Within PET-OMat-S (machine-learned potential), CrO₆RbTe in P312, No. 149 is found to have a lowest Γ-point phonon frequency excluding acoustic modes (imaginary reported as negative) of 63.44 cm⁻¹. Within PET-MAD-S 1.6 (machine-learned potential), N₄Nb₂TaV in Pmm2, No. 25 (under 3 GPa) is found to have a lowest Γ-point phonon frequency excluding acoustic modes (imaginary reported as negative) of 176.5 cm⁻¹. Within DFT (PBEsol), BrKO₃ in P2₁/m, No. 11 is found to have a lowest Γ-point phonon frequency excluding acoustic modes (imaginary reported as negative) of 46.89 cm⁻¹, a direction-averaged optical dielectric constant of 2.605 and a n_avg (long-wavelength limit, mean over directions) of 1.614. When BrKO3 (rhombohedral, R3m) is measured, the refractive index is 1.54 (single crystal, at 589 nm, along c). L10 FePd was studied in PET-OMat-S (machine-learned potential), where its lowest Γ-point phonon frequency excluding acoustic modes (imaginary reported as negative) equals 193.8 cm⁻¹. C₂₄H₁₂B₂N₄S₄ in P1̄, No. 2 was studied in r²SCAN+D3(BJ), where its lowest Γ-point phonon frequency excluding acoustic modes (imaginary reported as negative) equals 34.62 cm⁻¹. C₂₂H₁₄N₂ in P2₁/c, No. 14 (under 6 GPa) was studied in rVV10, where its lowest Γ-point phonon frequency excluding acoustic modes (imaginary reported as negative) equals 60.35 cm⁻¹. Within MACE-MPA-0 (machine-learned potential), Re4Fe7RhSi4 in P-43m is found to have a lowest Γ-point phonon frequency excluding acoustic modes (imaginary reported as negative) of -79.41 cm⁻¹. Within hybrid DFT (HSE06), CrLaRh₆ in P4/mmm, No. 123 is found to have a lowest Γ-point phonon frequency excluding acoustic modes (imaginary reported as negative) of 46.04 cm⁻¹. Within MACE-MPA-0 (machine-learned potential), GeSc₆Se₂Te₃ in C2/m, No. 12 is found to have a lowest Γ-point phonon frequency excluding acoustic modes (imaginary reported as negative) of 72.63 cm⁻¹. Within DFT (PBEsol), Ca₂F₂Se in P3̄m1, No. 164 is found to have a lowest Γ-point phonon frequency excluding acoustic modes (imaginary reported as negative) of 150.4 cm⁻¹, a direction-averaged optical dielectric constant of 3.727, a n_avg (long-wavelength limit, mean over directions) of 1.931 and a linear birefringence (e-ray index minus o-ray index) of -0.133. N₂RbV in Fd3̄m, No. 227 was studied in DFT (r2SCAN), where its lowest Γ-point phonon frequency excluding acoustic modes (imaginary reported as negative) equals -98.20 cm⁻¹. Co4Ni3Ga in I4/mmm was studied in MACE-MPA-0 (machine-learned potential), where its lowest Γ-point phonon frequency excluding acoustic modes (imaginary reported as negative) equals 125.3 cm⁻¹. Within DFT-LDA, CO2 in P42/mnm (at 1.5 GPa) is found to have a lowest Γ-point phonon frequency excluding acoustic modes (imaginary reported as negative) of 150.9 cm⁻¹. Within rVV10, C₁₆H₆Cl₂N₄ in P2₁/c, No. 14 is found to have a lowest Γ-point phonon frequency excluding acoustic modes (imaginary reported as negative) of 19.54 cm⁻¹. Within r²SCAN+D3(BJ), C₁₄H₁₂F₁₂I₂N₂ in P1̄, No. 2 (under 2 GPa) is found to have a lowest Γ-point phonon frequency excluding acoustic modes (imaginary reported as negative) of 40.84 cm⁻¹. Within SevenNet-l3i5 (machine-learned potential), AlCoTi in P6̄2m, No. 189 is found to have a lowest Γ-point phonon frequency excluding acoustic modes (imaginary reported as negative) of 89.10 cm⁻¹. C₄H₁₂CuN₂O₆ in C2/c, No. 15 was studied in rVV10, where its lowest Γ-point phonon frequency excluding acoustic modes (imaginary reported as negative) equals 50.63 cm⁻¹. Within BEEF-vdW, GaNi₂Ti in P4/mmm, No. 123 (fixed TiNi₂Al cell) is found to have a lowest Γ-point phonon frequency excluding acoustic modes (imaginary reported as negative) of 138.6 cm⁻¹. Within PET-OMat-S (machine-learned potential), CoFe₄Ni₃ in C2, No. 5 is found to have a lowest Γ-point phonon frequency excluding acoustic modes (imaginary reported as negative) of 109.2 cm⁻¹. Within MACE-MPA-0 (machine-learned potential), Fe₇TaZr in Cm, No. 8 is found to have a lowest Γ-point phonon frequency excluding acoustic modes (imaginary reported as negative) of 84.04 cm⁻¹. Mn₃V₅ in P4/mmm, No. 123 was studied in PET-OMat-S (machine-learned potential), where its lowest Γ-point phonon frequency excluding acoustic modes (imaginary reported as negative) equals 97.72 cm⁻¹. Cd₂Hg₂S₃Se in Pm, No. 6 was studied in PET-MAD-S 1.6 (machine-learned potential), where its lowest Γ-point phonon frequency excluding acoustic modes (imaginary reported as negative) equals 20.01 cm⁻¹. Ir₅Ni in Amm2, No. 38 was studied in MACE-MPA-0 (machine-learned potential), where its lowest Γ-point phonon frequency excluding acoustic modes (imaginary reported as negative) equals 77.03 cm⁻¹. Within PET-OMat-S (machine-learned potential), Co₄CuTi₃ in R3̄m, No. 166 is found to have a lowest Γ-point phonon frequency excluding acoustic modes (imaginary reported as negative) of 120.3 cm⁻¹. Within MACE-MPA-0 (machine-learned potential), Yb4P2O in I4/mmm is found to have a lowest Γ-point phonon frequency excluding acoustic modes (imaginary reported as negative) of 53.86 cm⁻¹. Within DFT (PBEsol), AlIn₃N₅Sc in R3m, No. 160 is found to have a lowest Γ-point phonon frequency excluding acoustic modes (imaginary reported as negative) of 53.83 cm⁻¹. Within DFT (PBEsol), Cu₂S₂SeSi in Cc, No. 9 is found to have a lowest Γ-point phonon frequency excluding acoustic modes (imaginary reported as negative) of 62.59 cm⁻¹. Ba₃CaGe₂O₈ in P3̄m1, No. 164 was studied in MACE-MPA-0 (machine-learned potential), where its lowest Γ-point phonon frequency excluding acoustic modes (imaginary reported as negative) equals -79.97 cm⁻¹. Within PET-OMAD-S (machine-learned potential), Ga4B4As6BiSb in Pm is found to have a lowest Γ-point phonon frequency excluding acoustic modes (imaginary reported as negative) of 45.87 cm⁻¹. HfTi3Mo2Ge4 in Amm2 was studied in PET-OMat-S (machine-learned potential), where its lowest Γ-point phonon frequency excluding acoustic modes (imaginary reported as negative) equals 91.96 cm⁻¹. HfO₆Pb₂Ti in P4/mmm, No. 123 was studied in SevenNet-0+D3(BJ) (machine-learned potential), where its lowest Γ-point phonon frequency excluding acoustic modes (imaginary reported as negative) equals -196.6 cm⁻¹. CuGa₃Sc₂ in P3m1, No. 156 was studied in hybrid DFT (HSE06), where its lowest Γ-point phonon frequency excluding acoustic modes (imaginary reported as negative) equals 119.9 cm⁻¹.